Simulation summary

Formula; System; Method; Remark; Result
bare ZnO(101̄0) in the wurtzite structure; ordered monolayer of the thiol C6H6S (R-SH → RS* + H*, R = phenyl, H* on a surface anion), 3.98 molecules per nm², 2 per cell; rev-vdW-DF2; -; "mean number of bonds to the surface 2 per molecule; mean bond length from the molecule's S to the surface's Zn 2.46 Å"
4H-SiC(0001), with one OH on each top Si atom; ordered monolayer of the silanetriol C2H8O3Si (O-H* + R-Si(OH)3 → O-Si(OH)2R* + H2O, R = ethyl), 4.07 molecules per nm², 1 per cell; rev-vdW-DF2; "on the hexagonally stacked one of this polytype's two terraces; the silanes aren't cross-linked"; "mean number of bonds to the surface 1 per molecule; bond length from the molecule's Si to the surface's O 1.64 Å"
bare θ-TaN(0001), ending in Ta; ordered monolayer of the carboxylic acid C7H6O2 (R-COOH → RCOO* + ½ H2, R = phenyl), 3.84 molecules per nm², 2 per cell; rev-vdW-DF2; "a carboxylate has bent over, and binds through its carbon too; a ring has leant over, and binds through its carbons"; "mean number of bonds to the surface 6 per molecule; mean bond length from the molecule's O to the surface's Ta 2.02 Å; mean bond length from the molecule's C to the surface's Ta 2.42 Å"
rutile SnO₂, clean (110) surface; ordered monolayer of C6H6O (R-OH → RO* + H*, R = phenyl, H* on a surface anion), 2.33 molecules per nm², 1 per cell; rev-vdW-DF2; sensitive to the slab's thickness; "mean number of bonds to the surface 1 per molecule; bond length from the molecule's O to the surface's Sn 2.11 Å"
bare Al(111); ordered monolayer of the carboxylic acid C13H10O2 (R-COOH → RCOO* + ½ H2, R = biphenyl-4-yl), 4.15 molecules per nm², 2 per cell; rev-vdW-DF2; -; "mean number of bonds to the surface 2 per molecule; mean bond length from the molecule's O to the surface's Al 1.90 Å"
uncoated TiC(100) substrate; ordered monolayer of the phosphonic acid C6H7O3P (R-PO(OH)2 → RPO3H* + ½ H2, R = phenyl), 4.29 molecules per nm², 2 per cell; rev-vdW-DF2; -; "mean number of bonds to the surface 2 per molecule; mean bond length from the molecule's O to the surface's Ti 2.06 Å"
bare (001) surface of the monoclinic polymorph of HfO₂; ordered monolayer of the thiol C6HF5S (R-SH → RS* + H*, R = pentafluorophenyl, H* on a surface anion), 1.9 molecules per nm², 1 per cell; rev-vdW-DF2; the reference surface relaxed to a lower form; "mean number of bonds to the surface 1 per molecule; bond length from the molecule's S to the surface's Hf 2.59 Å"
hydroxylated (0001) surface of α-quartz SiO₂ (geminal silanols, 9.7 OH/nm²); ordered monolayer of the silanetriol C7H10O3Si (O-H* + R-Si(OH)3 → O-Si(OH)2R* + H2O, R = benzyl), 4.87 molecules per nm², 2 per cell; rev-vdW-DF2; "the silanes aren't cross-linked; includes a rearrangement of the surface"; "mean number of bonds to the surface 1 per molecule; mean bond length from the molecule's Si to the surface's O 1.67 Å"